## CuFe$_{2}$HfZr [Cc]
HSE06 results
remark: doubtful: it includes the strain energy of another functional's geometry
Zr$_{2}$Fe$_{2}$Cu–Hf$_{2}$Fe$_{2}$Cu mixing energy (C2/c endmembers as reference): -0.021 meV/atom

## Cu$_{2}$Fe$_{4}$Hf$_{3}$Zr [P1]
HSE06 results
remark: doubtful: it includes the strain energy of another functional's geometry
Zr$_{2}$Fe$_{2}$Cu–Hf$_{2}$Fe$_{2}$Cu mixing energy (C2/c endmembers as reference): 0.161 meV/atom